Simulation summary

| crystal | case | method | remark | result |
|---|---|---|---|---|
| OH-terminated amorphous HfO<sub>2</sub> (6.7 OH nm⁻²) | Hf(NO3)4 adsorbed on a full inhibitor layer of aniline (bound by aniline + OH* → C6H6N* + H2O; 4.2 per nm²), 1.19 nm² cell | transition-state theory on optB88-vdW//r2SCAN+rVV10 | not checked against measurements; one patch of a glass that a learned potential made; with estimated vibrations | log10 of the rate constant of molecular desorption in s⁻¹ (150 °C) 10.7; log10 of the rate constant of molecular desorption in s⁻¹ (250 °C) 12.1; log10 of the rate constant of molecular desorption in s⁻¹ (350 °C) 12.9 |
| OH-terminated amorphous SiO<sub>2</sub> (4.1 OH nm⁻²) | reaction CoCp(CO)2 → Co(C5H5)(CO)* + CO (CoCp(CO)2 = dicarbonyl(cyclopentadienyl)cobalt) at a full inhibitor layer of acetic acid (bound by AcOH + OH* → C2H3O2* + H2O; 3.4 per nm²), less one molecule per cell,, 1.45 nm² cell, gas at 10 Pa | transition-state theory on rev-vdW-DF2//r2SCAN+rVV10 | not checked against measurements; a higher saddle may lie on the way; no saddle was found; one patch of a glass that a learned potential made; the products lie above the transition state; the slab has a lower form; with estimated vibrations | log10 of the net rate per site in s⁻¹, ignoring competing reactions (150 °C) -18.5; log10 of the net rate per site in s⁻¹, ignoring competing reactions (250 °C) -14.9; log10 of the net rate per site in s⁻¹, ignoring competing reactions (350 °C) -12.4 |
| adsorbate-free Cu(111) against model SiOCH (methylated a-SiO<sub>2</sub>, 2.8 Si-bound CH<sub>3</sub> and 1.4 OH per square nanometre) | initial uptake of bis(hexafluoroacetylacetonato)copper with no inhibitor, precursor at 10 Pa | transition-state theory on rev-vdW-DF2//r2SCAN+rVV10 (no better than guessing on published processes) | this method missed its lab check on sticking probabilities; first steps on ideal surfaces, not a film's selectivity; one patch of a glass that a learned potential made; the limits are for a further step that takes 1 s or no time; the slab may have a lower form; this approach missed its lab check on selectivity; uptake on Cu(111) may be too high | lower limit of log10 of the uptake rate on Cu(111) over that on SiOCH (250 °C) 6.6; lower limit of log10 of the uptake rate on Cu(111) over that on SiOCH (350 °C) 3.7; upper limit of log10 of the uptake rate on Cu(111) over that on SiOCH (250 °C) 8.8; upper limit of log10 of the uptake rate on Cu(111) over that on SiOCH (350 °C) 8.4 |
| bare W(110) surface | MoCl5 adsorbed on a full inhibitor layer of phenylphosphonic acid (bound by PhPO3H2 → PC6H6O3* + ½ H2; 2.0 per nm²), less one molecule per cell,, 1.48 nm² cell | transition-state theory on optB88-vdW//r2SCAN+rVV10 | not checked against measurements; with estimated vibrations | Arrhenius activation energy of molecular desorption (400 °C) 5.97 eV; log10 of the rate constant of molecular desorption in s⁻¹ (250 °C) -38.9; log10 of the rate constant of molecular desorption in s⁻¹ (400 °C) -26.1; log10 of the rate constant of molecular desorption in s⁻¹ (550 °C) -17.9 |
| bare Ru(0001) surface | reaction CoCp(CO)2 → Co(C5H5)(CO)* + CO* (CoCp(CO)2 = dicarbonyl(cyclopentadienyl)cobalt) at a full inhibitor layer of acetic acid (bound by AcOH → C2H3O2* + ½ H2; 7.6 per nm²), 1.57 nm² cell, gas at 10 Pa | transition-state theory on optB88-vdW//r2SCAN+rVV10 | not checked against measurements; from a constrained structure, not a true saddle; its electronic state is in doubt; the final products' energy is unknown; the inhibitors move aside, over an unknown barrier; with estimated vibrations | log10 of the net rate per site in s⁻¹, ignoring competing reactions (150 °C) -75.0; log10 of the net rate per site in s⁻¹, ignoring competing reactions (250 °C) -60.9; log10 of the net rate per site in s⁻¹, ignoring competing reactions (350 °C) -51.4 |
| bare Cu(111) | HfCl4 adsorbed on a full inhibitor layer of pyridine (bound by pyridine → C5H4N* + ½ H2; 4.7 per nm²), less one molecule per cell,, 1.48 nm² cell, gas at 10 Pa | transition-state theory on rev-vdW-DF2//r2SCAN+rVV10 | not checked against measurements; it binds more strongly between the inhibitors; rates may be too high at low temperature; with estimated vibrations | log10 of the equilibrium fractional coverage by the intact molecule, ignoring reactions (250 °C) -7.5 |
| amorphous MoO3 with 4.1 OH per nm² (a model of molybdenum's native oxide) | reaction C4H12NOSi* + H2 → C4H13NOSi + H* at a full inhibitor layer of bis(dimethylamino)dimethylsilane (bound by SiMe2(NMe2)2 + H* → SiC4H12N* + C2H7N; 2.0 per nm²), 1.46 nm² cell | r2SCAN+rVV10 | one patch of a glass that a learned potential made | H-O distance at the transition state (a bond that the reaction forms) 1.24 Å; H-Mo distance at the transition state (a bond that the reaction forms) 1.86 Å; H-H distance at the transition state (a bond that the reaction breaks) 1.00 Å; lower bound on the transition state's imaginary frequency 1271 cm-1 |
| OH-terminated amorphous Al<sub>2</sub>O<sub>3</sub> (7.2 OH nm⁻²) | trimethylindium adsorbed on a full inhibitor layer of (dimethylamino)trimethylsilane (bound by SiMe3(NMe2) + H* → SiC3H9* + C2H7N; 2.7 per nm²), 1.11 nm² cell | transition-state theory on rev-vdW-DF2//r2SCAN+rVV10 | not checked against measurements; one patch of a glass that a learned potential made; the slab has a lower form; with estimated vibrations | Arrhenius activation energy of molecular desorption (250 °C) 0.49 eV; log10 of the rate constant of molecular desorption in s⁻¹ (150 °C) 10.5; log10 of the rate constant of molecular desorption in s⁻¹ (250 °C) 11.6; log10 of the rate constant of molecular desorption in s⁻¹ (350 °C) 12.4 |
| bare Mo(110) surface | reaction [C4H7O]* + Ru(tmm)(CO)3 → [C4H7O]Ru(tmm)(CO)2* + CO (Ru(tmm)(CO)3 = tricarbonyl(trimethylenemethane)ruthenium) at a full inhibitor layer of butanal (bound by butanal → C4H7O* + ½ H2; 5.9 per nm²), less one molecule per cell,, 1.54 nm² cell, gas at 10 Pa | transition-state theory on rev-vdW-DF2//r2SCAN+rVV10 | not checked against measurements; from a constrained structure, not a true saddle; the final products' energy is unknown; with estimated vibrations | log10 of the net rate per site in s⁻¹, ignoring competing reactions (150 °C) -33.9; log10 of the net rate per site in s⁻¹, ignoring competing reactions (250 °C) -27.9; log10 of the net rate per site in s⁻¹, ignoring competing reactions (350 °C) -23.9 |
| bare Ta(110) surface | MoF6 adsorbed, 1.23 nm² cell | r2SCAN+rVV10 | the adsorbed molecule has a nearly broken bond | molecular adsorption energy (negative if bound) -4.28 eV |
| clean (100) surface of TiN | reaction [C6H5O3P]H* + MoCl5 → [C6H5O3P]MoCl4* + HCl at a full inhibitor layer of phenylphosphonic acid (bound by PhPO3H2 → PC6H6O3* + ½ H2; 4.5 per nm²), 1.78 nm² cell | r2SCAN+rVV10 | not checked against measurements; from a constrained structure, not a true saddle | transition-state energy (relative to the separated reactants) 1.46 eV |